Computed values

Q: What does rev-vdW-DF2 give for Mo((CH3)3CN)2(C2H4)Cl adsorbed on Mo(110) (remark: some starts fell apart, so it may be short-lived)?
A: The d_min(Mo_ads-Mo_surf) is 2.61 Å, the minimum adsorbate–surface C–Mo distance is 2.19 Å, the minimum adsorbate–surface H–Mo distance is 2.12 Å, the minimum adsorbate–surface N–Mo distance is 1.99 Å, the minimum adsorbate–surface Cl–Mo distance is 2.59 Å and the molybdenum–carbon bond length in the adsorbate is 2.60 Å.